Calculated properties

trigonal UNaF4 in P3 by r²SCAN+U → shear modulus μ 31 GPa, modulus of elasticity 80 GPa
MgAl2S4 in Fd-3m by r2SCAN → shear modulus μ 40 GPa, modulus of elasticity 103 GPa
orthorhombic AgKS in Cmcm by r²SCAN+rVV10 → shear modulus μ 8 GPa, modulus of elasticity 21 GPa
tetragonal Hf5Si3 in I4/mcm by PBEsol → shear modulus μ 87 GPa, modulus of elasticity 217 GPa